{"formula": "Li3Y3Pd2PtSi3", "sg": "Cm, #8", "case": "Cm order", "xc": "LC-ωPBE", "remark": "doubtful: it includes the strain energy of another functional's geometry", "energy per atom referenced to the Imm2 atomic arrangement [meV/atom]": -0.089}
{"formula": "Ti3Pt2NiSi3", "sg": "Cm, #8", "xc": "revTPSS", "remark": "doubtful: it includes the strain energy of another functional's geometry", "energy per atom referenced to the Imm2 atomic arrangement [meV/atom]": 2.167}
{"formula": "Na3BrI2", "sg": "Cm, #8", "case": "Cm order with 50% unlike pairs", "xc": "PET-OMat-S (machine-learned potential)", "energy per atom referenced to the Imm2 atomic arrangement [meV/atom]": 1.677}
{"formula": "Sn3SSeTe", "sg": "C2", "case": "C2 order with 71% unlike pairs", "xc": "r2SCAN", "energy per atom referenced to the Imm2 atomic arrangement [meV/atom]": -6.286}
{"formula": "RbKMg2BiSb", "sg": "Amm2, #38", "xc": "PBEsol", "energy per atom referenced to the Imm2 atomic arrangement [meV/atom]": -0.272}
{"formula": "Al5N3PAs", "sg": "C222", "xc": "r2SCAN", "energy per atom referenced to the Imm2 atomic arrangement [meV/atom]": -0.529}
{"formula": "CdHg3MgSe5", "sg": "C2221", "xc": "PBEsol", "energy per atom referenced to the Imm2 atomic arrangement [meV/atom]": 1.295}
{"formula": "antimony arsenide (SbAs)", "sg": "Pmma, #51", "case": "Pmma order with 33% unlike pairs", "xc": "HSE06+D3(BJ)", "remark": "doubtful: it includes the strain energy of another functional's geometry", "energy per atom referenced to the Imm2 atomic arrangement [meV/atom]": 93.61}
{"formula": "Hg3S2Te", "sg": "Cc, #9", "case": "P1 order", "xc": "PBE0", "remark": "doubtful: it includes the strain energy of another functional's geometry", "energy per atom referenced to the Imm2 atomic arrangement [meV/atom]": -5.015}
{"formula": "ordered K0.5Na0.5CuS", "sg": "Pnnm, #58", "xc": "PBEsol", "remark": "doubtful: it relaxed to a cell whose proportions differ from the given one's by over 8%", "energy per atom referenced to the Imm2 atomic arrangement [meV/atom]": -0.680}
{"formula": "NbVN2", "sg": "P-6m2, #187", "xc": "PET-OMat-S (machine-learned potential)", "energy per atom referenced to the Imm2 atomic arrangement [meV/atom]": 17.77}
{"formula": "ordered Cs0.5Rb0.5NaSe0.5S0.5", "sg": "Pm, #6", "xc": "HSE06", "energy per atom referenced to the Imm2 atomic arrangement [meV/atom]": -0.651}
{"formula": "Ag3Pd5", "sg": "C2/m, #12", "case": "C2/m order with 46% unlike pairs", "xc": "rev-vdW-DF2", "remark": "doubtful: it includes the strain energy of another functional's geometry", "energy per atom referenced to the Imm2 atomic arrangement [meV/atom]": -9.686}
{"formula": "SrPbHf2O6", "sg": "Pmma, #51", "case": "Pmma order with 67% unlike pairs", "xc": "PBE0", "remark": "doubtful: it includes the strain energy of another functional's geometry", "energy per atom referenced to the Imm2 atomic arrangement [meV/atom]": 0.927}
{"formula": "ordered Zr0.5Ti0.5AsSe", "sg": "C2/m, #12", "xc": "vdW-DF-cx", "remark": "doubtful: it includes the strain energy of another functional's geometry", "energy per atom referenced to the Imm2 atomic arrangement [meV/atom]": 0.329}
{"formula": "Y2Sc2InN5", "sg": "Immm, #71", "xc": "AM05", "energy per atom referenced to the Imm2 atomic arrangement [meV/atom]": 5.463}
{"formula": "Ga5N2P2As", "sg": "F222, #22", "xc": "r2SCAN", "energy per atom referenced to the Imm2 atomic arrangement [meV/atom]": -3.499}
{"formula": "Rb2PdSSe", "sg": "C2/m, #12", "case": "C2/m order with 50% unlike pairs", "xc": "PBEsol", "energy per atom referenced to the Imm2 atomic arrangement [meV/atom]": -0.847}
{"formula": "Sr3Cd2SnGe", "sg": "C2/c, #15", "xc": "GAM", "remark": "doubtful: it includes the strain energy of another functional's geometry", "energy per atom referenced to the Imm2 atomic arrangement [meV/atom]": -2.311}
{"formula": "SrMg2Ti2O7", "sg": "Cm", "case": "Cm order with 50% unlike pairs", "xc": "r2SCAN", "energy per atom referenced to the Imm2 atomic arrangement [meV/atom]": 99.19}
{"formula": "UCo2Ni2In", "sg": "C2221", "xc": "LDA", "remark": "doubtful: it includes the strain energy of another functional's geometry", "energy per atom referenced to the Imm2 atomic arrangement [meV/atom]": -5.073}
{"formula": "TiMoTaC3", "sg": "C2/m", "xc": "WC", "remark": "doubtful: it includes the strain energy of another functional's geometry", "energy per atom referenced to the Imm2 atomic arrangement [meV/atom]": 3.331}
{"formula": "SnPb2STe2", "sg": "C2/m, #12", "case": "C2/m order", "xc": "PBEsol", "remark": "doubtful: it relaxed to a cell whose proportions differ from the given one's by over 8%", "energy per atom referenced to the Imm2 atomic arrangement [meV/atom]": -0.413}
{"formula": "Cd3S2Te", "sg": "Cm, #8", "case": "P1 order", "xc": "B1WC", "remark": "doubtful: it includes the strain energy of another functional's geometry", "energy per atom referenced to the Imm2 atomic arrangement [meV/atom]": 11.22}